LDA predicts that Au3Ag2Sn [C2/m] (-2.4% biaxial strain in the (001) plane) has a volume per atom of 17.1 Å³ per atom.
MACE-MPA-0 (machine-learned potential) predicts that Ni3ISn2N [R3m] (-1% uniaxial strain along [1-100]) has a volume per atom of 17.3 Å³ per atom.
PBEsol gives KTlBr2 [P-3m1] an isotropic shear modulus μ (Hill approximation) of 6.97 GPa, a Hill-averaged Young's modulus of 18.50 GPa, a C11 of 22.50 GPa, a C12 of 14.49 GPa and a C13 of 14.20 GPa.
LAK gives LiAg2PS4 [I-42m] a CBM effective mass of 1.18 m_e.
PBE+D3(BJ) predicts that SnPtS4 [P2/m] has a volume per atom of 20.0 Å³ per atom.
SevenNet-l3i5 (machine-learned potential) gives Pb5S2Se2Te [I-4m2] (at 1 GPa) a volume per atom of 33.4 Å³ per atom.
PBEsol gives HfTiN [Cmmm] a volume per atom of 13.5 Å³ per atom.
Measurements on unstrained GeTe (rhombohedral, R3m) find a highest zone-centre phonon of 122 cm⁻¹ (A1 mode, Raman). PBEsol predicts that alpha-GeTe [R3m] (+1% biaxial strain in the (0001) plane) (remark: without LO-TO splitting) has a top zone-centre optical mode of 112 cm⁻¹.
PBE predicts that SnHgZnTe3 [P3m1] has a harmonic mean of the directional hole effective masses of 0.247 m_e.
PET-OMAD-S (machine-learned potential) gives Al2GaP2As [P3m1] (+3% biaxial strain in the (10-10) plane) a volume per atom of 22.0 Å³ per atom.
PET-OMat-S (machine-learned potential) predicts that WGeSi [Cm] (+0.8% uniaxial strain along [001]) has a volume per atom of 14.6 Å³ per atom.
PBE predicts that Ti3C2Si [P63/mmc] (+3% biaxial strain in the (0001) plane) has a density of states within about 0.4 eV of the Fermi energy of 0.327 states/eV per atom, an E(ε) − E(0) of 25.21 meV per atom and a mean in-plane stress σ_∥ (positive = tensile) of 10.74 GPa.
PBE predicts that Hf3BC2 [I4/mmm] (at 16 GPa) has a relative volume change of -6.375 %.
PBEsol predicts that InGaN2 [R-3m] (remark: doubtful) has an ε_s of 49.0.
In experiments on unstrained HgBr2 (Cmc21), the band gap is 3.5 eV (end member of Hg(Br,I)2 series). HSE06@PBE gives mercury dibromide [P42/nmc] (-2% biaxial strain in the (001) plane) a theoretical energy band gap of 2.44 eV.
AM05 gives a sheet of MoTiSe4 a density of states within about 0.2 eV of the Fermi energy of 0.588 states/eV per atom.
PBEsol gives a 2D form of LaTe2I2 a formation energy from the elements of -1.11 eV atom⁻¹.
MACE-MPA-0 (machine-learned potential) gives FeSi-type RuSi [P213] an isotropic shear modulus μ (Hill approximation) of 115.6 GPa, a Hill-averaged Young's modulus of 289.6 GPa, a C11 of 300.3 GPa, a C12 of 142.5 GPa, a C44 of 149.3 GPa and a Poisson's ratio (Hill) of 0.253.
PBE+U predicts that Pb3Cr2O6 [R-3c] has a volume per atom of 14.8 Å³ per atom.
PBE predicts that RuNiC [Fdd2] has a volume per atom of 10.7 Å³ per atom.
PBE predicts that BaSrTiSnO6 [I-4] (remark: doubtful: it includes the strain energy of another functional's geometry) has a formation energy from the elements of -2.57 eV atom⁻¹.
rev-vdW-DF2 predicts that Nb2W2Se5Te3 [P3m1] has a volume per atom of 23.2 Å³ per atom.
r2SCAN predicts that Ba2SrTi3O9 [Cm] (+1% biaxial strain in the (001) plane, other dimensions held) has an average nearest-neighbor distance ⟨d_NN⟩ of 2.059 Å, a shortest bond length from Sr to its first coordination sphere of 2.694 Å and a distance from Sr to its farthest first-shell neighbor of 2.986 Å.
PBEsol predicts that RuCoNi2Ge4 [Pm] (+1.5% biaxial strain in the (001) plane) has a unit cell dimension a of 8.340 Å, a unit-cell edge length b of 3.223 Å, a c of 8.179 Å, a density ρ of 8.635 g/cc, an average nearest-neighbor distance ⟨d_NN⟩ of 2.359 Å and a shortest bond length from Ge to its first coordination sphere of 2.285 Å.
r2SCAN gives ordered Hg0.5Cd0.5Se [P3m1] (remark: without LO-TO splitting) a top zone-centre optical mode of 180 cm⁻¹.
MS2 gives GaAl2As3 [P3m1] a CBM effective mass of 0.11 m_e.
rSCAN gives a sheet of BiSbSeTe2 a theoretical direct band gap of 1.230 eV.
LDA gives Rb2GeSe3 [C2/m] a theoretical energy band gap of 1.21 eV.
PET-OMAD-S+D3(BJ) (machine-learned potential) predicts that Re3S4Cl [P-1] (-3% biaxial strain in the (001) plane) has a volume per atom of 18.1 Å³ per atom.
MACE-MPA-0 (machine-learned potential) gives La2ScGaO6 [Fm-3m] a lowest zone-centre optic mode frequency (negative when imaginary) of -244.9 cm⁻¹.
PBE gives a 2D form of Re3Se5S a formation energy from the elements of -0.18 eV atom⁻¹.
r2SCAN predicts that C3Si5 [Amm2] (remark: doubtful: it includes the strain energy of another functional's geometry) has a formation energy from the elements of 0.52 eV atom⁻¹.